Calculated properties

| Formula | Space group | System | Method | Remark | Result |
|---|---|---|---|---|---|
| gaseous SiClBr2⁻ | - | singlet, anion of: dibromochlorosilyl radical | ωB97X-D3(BJ) | - | zero-point energy 0.093 eV |
| H_i defect in amorphous In-Ga-Zn oxide, cation ratio In:Ga:Zn = 4:1:1 | - | charge state -1, H forms a hydroxyl on an O with two In neighbours (2.11, 2.13 Å), nearest other O 2.1 Å from H | r2SCAN | a learned potential made the glass; this method's wavenumbers just missed their lab check | harmonic O-H stretching frequency 3573 cm⁻¹; d(O–H) 0.974 Å; Bader charge of the hydrogen atom 0.59 e |
| the gas-phase reaction MoO2Br2 + Si(OH)2(OSiH3)2 → MoO(OSi(OH)(OSiH3)2)(OH)Br2 | - | second reactant: a molecular model of a geminal silanol; surface modeled: silica | transition-state theory with Eckart tunneling on PBE0-D3(BJ)//ωB97X-D3(BJ) | not checked against measurements | log10 rate constant (cm3 molecule-1 s-1, 100 °C, high-P limit) -24.4; log10 rate constant (cm3 molecule-1 s-1, 200 °C, high-P limit) -23.0; log10 rate constant (cm3 molecule-1 s-1, 300 °C, high-P limit) -22.1; log10 rate constant (cm3 molecule-1 s-1, 400 °C, high-P limit) -21.3 |
| TiN | Fm-3m | freestanding 1.48 nm thick membrane with (100) surface orientation, made, 7 monolayers | PBEsol on rescaled r2SCAN geometries | this method missed its lab check on elements' work functions | electron work function 2.93 eV |
| bare Cu(111) | - | reaction RuO4 → RuO3* + O* at a full inhibitor layer of 1,3-dimethylimidazol-2-ylidene (bound by IMe → C5H7N2* + ½ H2; 3.4 per nm²), less one molecule per cell,, 1.48 nm² cell, gas at 10 Pa | transition-state theory on optB88-vdW//r2SCAN+rVV10 | not checked against measurements; the inhibitors move aside, over an unknown barrier; the product can fall back, so it assumes a further step that takes 1 s; with estimated vibrations | log10 of the net turnover frequency in s⁻¹ at 150 °C, neglecting competing reactions -5.1; log10 of the net turnover frequency in s⁻¹ at 250 °C, neglecting competing reactions -4.0; log10 of the net turnover frequency in s⁻¹ at 350 °C, neglecting competing reactions -3.2 |
| OH-terminated α-quartz SiO2(0001) with 9.7 OH nm⁻² as geminal silanols | - | reacted CF2 (turned into CHF2O (with OH from the slab, on Si)), coverage 0.70 × 10¹⁴ cm⁻² | r2SCAN on r2SCAN+rVV10 geometries | other products may be lower | vacuum-level shift upon adsorption (vs. the adsorbate-free surface) 0.25 eV |
| Si | Fd-3m | cleavage along a (111) plane decorated with H interstitials, H in the uncleaved crystal, H areal density 7.8 nm⁻², i.e. 1 per 2D primitive cell, uncharged cell, interlayer spacing 2.36 Å at the cut | r2SCAN | the guests' form in the crystal is probably only metastable; on a k-mesh that may miss the band edges | theoretical Eg (including defect states, if any) 0.00 eV |
| P-doped silica glass (PSG, atomic P/Si = 1/8, Si32P4O74 supercell) | - | one H2O molecule, at the migration bottleneck of one glass model, inside a ring with 8 Si, 1 P and 9 O members, centred 2.15 Å from the nearest atom before gas insertion, tightest contact 1.78 Å from guest H to host O | PBE0-D3(BJ) on r2SCAN+rVV10 geometries | not checked against measurements; the glass is a bond-switching model | activation energy for permeation, from the gas phase to the top of the easiest path through the glass 0.23 eV; energy barrier for diffusion along the easiest path through the glass (highest point minus lowest-energy site) 0.81 eV |
| CH3CN surface species on NiSi(010) with Ni and Si in the outermost layer (axis lengths b < a < c) | - | - | RPBE//rev-vdW-DF2 | the same calculation in rev-vdW-DF2 missed its lab check | chemisorption or physisorption energy (negative if bound) -0.99 eV; formation energy taking CH4(g), NH3(g) and H2(g) as reference states 2.49 eV |
| wurtzite GaN | - | substitutional Si on the Ga site, charge +1, atom: Ga with 4 N at 1.94 to 2.01 Å, 3.2 Å from the defect | r2SCAN | - | QTAIM atomic charge of Ga in the ground state 1.62 e; Δq_Bader(Ga) relative to the pristine bulk 0.01 e |
| bulk crystalline LaF3 | P-3c1 | etch reaction LaF3(s) + CH3SH(g) → LaF2(SCH3)(g) + HF(g) | HSE06-D3(BJ)//r2SCAN+rVV10 | only r2SCAN+rVV10 has a lab check's verdict | overall reaction energy per atom removed 5.28 eV |
| Zr at the coincidence interface of Cu(111) with Si-terminated 3C-SiC(111) | - | substituting on the most open Cu site, one solute atom per 0.72 nm², matched at 13:9 surface cells, rotated by 13.9°, SiC strained by -1.4% and -1.4% | r2SCAN | not checked against measurements; an idealized interface, with no sites tried inside the SiC | ΔE_seg (bulk Cu substitutional reference, negative = exothermic segregation) -0.54 eV |